First-principles data

the reaction HI* → H* + I* on Rh(111) precovered with 9.9 CO per nm², 1.01 nm² cell / optB88-vdW//rev-vdW-DF2 (remark: not checked against measurements; the layer rearranges into a higher form than its reference, and a lower one may exist) / ΔE of reaction with adsorbates at infinite separation: -1.14 eV
rearranged form of bare monoclinic ZrO2(001), after replacing 8.4 O per nm² by S, 1.07 nm² cell / r²SCAN+rVV10 (remark: a rebuilt layer, which a real surface needn't reach) / mean Bader charge of added S bonded to 3 Zr: -1.13 e / r(S-Zr), average bond length for added S atoms bonded to 3 Zr: 2.617 Å
C (Fd-3m), In on C's site, charge 0, spin 1/2, about C3v symmetry, nucleus: In with 12 C at 1.89 to 2.61 Å, part of the defect, 1.95 Å from the atom with the most spin / DD-PBE0 on HSE06 geometries (remark: the isotropic part lacks core polarization) / A_iso(¹¹⁵In): -313 MHz / ¹¹⁵In dipolar hyperfine coupling T (A∥ = A_iso + 2T): 147 MHz
Cu on Ga's site with added H near the interface of amorphous SiO2 on amorphous InGaZnO4, 2.8 Å into the amorphous InGaZnO4 from interface 1 / HSE06 hybrid DFT (remark: one site in one model) / net spin polarization N↑ − N↓ in charge state 0: 1 μB / largest Hirshfeld atomic magnetic moment, on Cu, in charge state 0: 0.77 μB
cubic SrTiO3 (Pm-3m), Be on Ti's site / DD-RSH-CAM (remark: a further charge may be stable) / most positive thermodynamically stable charge state: 2 e / lowest stable charge state q: -2 e
MoSi₂ (I4/mmm), (001) cleavage through a layer of substitutional Ge on Si sites, C11b structure, 2.44 Ge per nm² or 1 per 4 primitive cells of the plane, neutral cell, cut between atomic planes 1.33 Å apart, with Si outermost on both sides, with Ge on the relaxed surface after cleaving / r2SCAN meta-GGA / Ge Bader charge: -0.06 e / d_min(Ge-Mo): 2.745 Å / vertical position of Ge with respect to the outermost host atom (positive outward): 0.28 Å
amorphous Ga-Zn-O with Ga:Zn = 5:1, O atom (bonded to 2 Ga and 1 Zn; 3.62 Å from the defect) at interstitial H (charge -1; as a hydroxyl; nearest metals Ga at 2.3 Å, Ga at 2.4 Å, Ga at 2.6 Å, Ga at 2.7 Å and Zn at 3.1 Å) / r2SCAN meta-GGA (remark: such values missed their lab check; a learned potential made the glass; metals trap two of the electrons) / ¹⁷O QCC (C_Q): 5.25 MHz / asymmetry parameter of the nuclear quadrupole interaction: 0.59
TS of the protolysis WH₂Cl₃(g) + H₂(g) → WH₃Cl₂(g) + HCl(g), doublet path / ωB97X-D3(BJ) / length of the breaking W–Cl bond: 2.62 Å / W-Cl Mayer bond order (breaking bond): 0.50 / length of the H-H bond being cleaved: 1.15 Å / MBO(H–H) for the bond being broken: 0.22 / interatomic distance R(W-H) of the incipient bond: 1.77 Å / Mayer bond order between the bond-forming W and H atoms: 0.65
wurtzite Al0.75Sc0.25N with Mg on 4.17% of the cation sites and Hf on 4.17% of the cation sites, stress-free, one quasi-random Al32Sc12Hf2Mg2N48 cell, uniform polarization reversal through the layered hexagonal structure / DFT-LDA (remark: not checked against measurements) / energy barrier for polarization reversal: 53.7 meV per formula unit / energy of the polarization-reversed state with respect to the starting state, for a fixed dopant arrangement: 10.9 meV per formula unit / switched charge density along c divided by two (P_s): 110.3 μC cm⁻²
the reaction SiCl4* → SiCl3* + Cl* on Si-terminated tetragonal WSi2(112) precovered with 4.8 Cl per nm², 1.24 nm² cell / optB88-vdW//rev-vdW-DF2 (remark: the same calculation in rev-vdW-DF2 missed its lab check on clean surfaces' barriers; the barrier may be too high, as the path starts above the reactants' lowest state; the surface itself rearranges; the layer rearranges into a higher form than its reference, and a lower one may exist) / intrinsic activation energy of the surface step, from the adsorbed reactant: 1.61 eV / transition-state energy referenced to the vapour-phase reactant: 1.24 eV
amorphous Ga-Zn-O with Ga:Zn = 2:1, Ga atom (bonded to 4 O; 2.45 Å from the defect) at an O vacancy (charge +2; the missing O was bonded to 2 Ga and 2 Zn; nearest metals Ga at 2.2 Å, Zn at 2.4 Å, Ga at 2.4 Å, Zn at 2.7 Å and Zn at 2.8 Å) / r2SCAN meta-GGA (remark: such values missed their lab check; a learned potential made the glass; the sign means little, as η is near 1) / ⁷¹Ga quadrupole coupling constant (C_Q): -35.7 MHz / asymmetry parameter of the nuclear quadrupole interaction: 0.91
H₃O⁺-mediated hydrolytic rupture of the Zr–N bond of the oxidized zirconium nitride surface model Zr(OH)₃-NH₂ in aqueous acid, 3 further explicit waters, etchant at 1 mol/L, hydrolysis / PBE0-D3(BJ)/SMD//B3LYP-D4 (remark: this method missed its lab check; the change with temperature is unreliable; the metal has fewer neighbors than in many solids, so may react far more easily than its film; the metal may hold too few waters; ωB97M-V's barriers on metals are below measured ones) / per-bond log10 TST rate (rate in s⁻¹) for 1 M etchant at T = 80 °C: 4.5 / per-bond log10 TST rate (rate in s⁻¹) for 1 M etchant at T = 160 °C: 6.0